Simulation summary

formula	symmetry	functional	isotropic Eliashberg T_c [K]
MgGa2	Imma	isotropic Eliashberg theory in PBEsol	4.4